Within PBE+D3(BJ), a neutral Se vacancy defect (Va$_\text{Se}$) (site 2 of 2) in SSeV (space group P-6m2, hexagonal) (36-atom simulation cell, with respect to the elemental phases) is found to have a formation energy of 1.57 eV.
A sheet of ε-InSe (space group P-6m2) (1 layer) was studied in PET-OMat-S+D3(BJ) (machine-learned potential), where its formation energy equals -0.42 eV per atom.
A 2D sheet of BN (space group Fmm2, orthorhombic) (5 layers thick) was studied in rev-vdW-DF2, where its ionization energy equals 6.04 eV.
Within PBEsol, a neutral O vacancy defect (Vac$_\text{O}$) in KO$_3$Pd$_2$ (space group R-3m, rhombohedral) (24-atom simulation cell, with respect to the elemental phases) is found to have a formation energy of 2.21 eV.
Within PET-OMAD-S (machine-learned potential), the (11-20) Ca$_2$ClSb surface (space group P3m1, trigonal) (film thickness 6.9 Å) is found to have a surface energy of 0.51 J/m².
Within PBE, As$_2$S$_6$Zr (space group P4$_2$/m, tetragonal) is found to have a density of 2.741 g/cm³, a mean distance to the nearest neighbour of 2.220 Å, a lattice constant a of 7.373 Å, a lattice constant c of 9.660 Å and a mean distance from As to its 4 nearest neighbours of 2.281 Å.
Within HSE06@PBE, a sheet of rhombohedral SbI3 (space group R-3) (1 layer) is found to have a calculated smallest direct gap of 2.991 eV. In the lab, bulk SbI3 (R-3) shows a band gap of 2.3 eV.
A Ba atom occupying a Sr lattice site (Ba$_\text{Sr}$) in CdSr (space group Pm-3m, cubic) (1 out of 16) was studied in optB88-vdW (remark: doubtful: it includes the strain energy of another functional's geometry), where its substitution energy equals -0.03 eV.